formula & system & theory & remark & result \\
\hline
hydrogen-terminated silicon (111) with one Si-H bond per top-layer atom & etch step (*Si)GeHF2 + HF(g) → *SiH + GeHF3(g) (HF breaking the last Ge-Si back bond), 1.15 nm² surface cell & rev-vdW-DF2//r2SCAN+rVV10 & r2SCAN+rVV10 missed its lab check on barriers & intrinsic activation barrier (referenced to the adsorbed reactants) 1.79 eV; E(TS) − E(separated reactants) 1.45 eV; reverse barrier height measured from the adsorbed product state 1.59 eV \\
fluorinated α-Al2O3(1-102), with 8.2 terminal F and 8.2 bridging F per nm² & etch step *AlF3 + HCl(g) → *AlF3-Cl + H (on 1 O) (HCl splitting its H-Cl bond), 1.22 nm² surface cell & rev-vdW-DF2//r2SCAN+rVV10 & not checked against measurements; a higher saddle may lie on the way; a lower path may exist; a surface atom is also pulled from its site; the saddle covers only a later part of the step; the surface is metastable, as it has a lower form & intrinsic activation barrier (referenced to the adsorbed reactants) 2.13 eV; E(TS) − E(separated reactants) 1.85 eV; ΔE‡_overall (maximum of Ej − Ei with state j after state i) 2.13 eV \\
amorphous Si3N4 with 4.3 NH2 and 4.3 NH per nm², carrying the product of N-H* + Ru(EtCp)(dmpd) → N-Ru(EtCp)* + Hdmpd & reaction Ru(EtCp)* + H2 → RuH(EtCp)* + H* (with that H on an atom that held the fragment), 1.16 nm² supercell & HSE06-D3(BJ)//r2SCAN+rVV10 & not checked against measurements; a higher saddle may lie on the way; an unconfirmed saddle; includes a rearrangement of the surface; its edge-sharing tetrahedra may be unusually reactive; one patch of a glass that a learned potential made; the precursor's own reaction is doubtful; the reference surface relaxed to a lower form; the slab has a lower form & ΔE‡ (from the adsorbed state) 0.80 eV \\
a-SiO2 (1.4 free OH nm⁻²) & etch step (*O)2SiF2 + HF(g) → (*O)SiF3 + *OH (HF breaking the Si-O back bond, with a neighbouring group of the surface as the proton's relay; once the site has reacted with 1 HF), Si site, starting coordination 2 F (1.58, 1.58 Å) + 2 O (1.59, 1.60 Å), rupture of the 1.60 Å bond, lateral cell area 1.45 nm² & HSE06-D3(BJ)//r2SCAN+rVV10 with a ωB97M-V cluster correction & r2SCAN+rVV10 missed its lab check on barriers; one patch of a glass that a learned potential made; one site of one small amorphous model; other bonds change too; the surface is metastable, as it has a lower form & intrinsic activation barrier (referenced to the adsorbed reactants) 1.45 eV; E(TS) − E(separated reactants) 1.05 eV; ΔE‡_overall (maximum of Ej − Ei with state j after state i) 1.45 eV \\
unpassivated, adsorbate-free Ge(001) surface, 2×1 & reaction PH3(g) → PH2* + H* (dissociative adsorption) at neighbouring atoms of two dimers in one row (bare Ge and bare Ge), 2.56 nm² surface cell & HSE06-D3(BJ)//r2SCAN+rVV10 & r2SCAN+rVV10 missed its lab check on barriers & transition-state energy relative to the adsorbed state 0.75 eV; apparent activation energy (TS relative to the separated reactants) -0.38 eV; energy barrier of the reverse step 0.99 eV \\
uncovered monoclinic WO3 (001) & etch step COF2(g) → COF (on 1 O) + F (on 1 W) (COF2 breaking its C-F bond), 1.08 nm² surface cell & RPBE//r2SCAN+rVV10 & not checked against measurements; a higher saddle may lie on the way & ΔE‡ relative to the adsorbed state 1.43 eV; energy of the transition state relative to the isolated reactants 1.58 eV; Eb,rev 0.34 eV; maximum energy climb along the reaction path, from any state to a later one 1.58 eV \\
otherwise clean Si(001)-2×1 & reaction H* + Br* → HBr(g) (recombinative desorption) at the two atoms of one dimer (Si-H and Ge-Br), 2.36 nm² cell & RPBE//r2SCAN+rVV10 & r2SCAN+rVV10 missed its lab check on barriers; a lower path may exist; no saddle was found & Ea 1.84 eV \\
amorphous HfO2 with 6.7 OH per nm² & reaction O-H* + Ru(cymene)(chd) → O-Ru(chd)(cymene·H)* (Ru(cymene)(chd) = (1,3-cyclohexadiene)(p-cymene)ruthenium), 1.19 nm² cell & rev-vdW-DF2//r2SCAN+rVV10 & r2SCAN+rVV10 missed its lab check on barriers; a lower path may exist; one patch of a glass that a learned potential made & ΔE‡ (from the adsorbed state) 1.51 eV; apparent barrier (transition state vs. separated reactants) 0.35 eV \\
SrTiO3(001) (tetragonal phase, SrO termination, no adsorbates) & etch step *Sr + *OH + HF(g) → *Sr-F + H2O(g) (HF turning OH into H2O, with its F going to Sr; once the site has reacted with 1 HF), 1.21 nm² surface cell & RPBE//r2SCAN+rVV10 & not checked against measurements; a higher saddle may lie on the way; a lower path may exist; the saddle covers only a later part of the step & forward activation energy, relative to the initial state (IS) 0.29 eV; energy of the transition state relative to the isolated reactants -0.95 eV; overall barrier height with desorption, max(Ej − Ei) for state j after state i 0.60 eV \\
Mo(110) with 3.6 F/nm² on the terrace & etch step *MoF4 + *F → MoF5(g) (the Mo is an adatom, and takes F from the terrace), 1.12 nm² surface cell & RPBE//r2SCAN+rVV10 & not checked against measurements; a higher saddle may lie on the way & Ea 0.75 eV; Ea,rev (from the adsorbed products) 0.21 eV \\
otherwise clean Si(001)-2×1 in which one Sn atom sits in the nearest like top site that has no bond to the site & reaction Cl* + H* → HCl(g) (recombinative desorption) at neighbouring atoms of two dimers in one row (Si-Cl and Si-H), 2.36 nm² surface cell & rev-vdW-DF2//r2SCAN+rVV10 & r2SCAN+rVV10 missed its lab check on barriers; a state with two lone dangling bonds may have a lower, spin-polarized form; the saddle may be that of another motion & Ea 2.04 eV; activation energy of the reverse reaction starting from the adsorbed products 0.10 eV; overall kinetic barrier for reaction and desorption (largest cumulative climb between any state and a later one) 2.32 eV \\
MgCl2(10-14) & ligand transfer Cl* + Hacac → acac* + HCl, which hands acac to a top Mg atom (originally bonded to 5 Cl), 1.56 nm² cell & RPBE//r2SCAN+rVV10 & r2SCAN+rVV10 missed its lab check on barriers; a higher saddle may lie on the way; a lower path may exist; the saddle may be that of another motion & ΔE‡ relative to the adsorbed state 1.02 eV; energy of the transition state relative to the isolated reactants 0.71 eV; Ea,rev (from the adsorbed products) 0.04 eV \\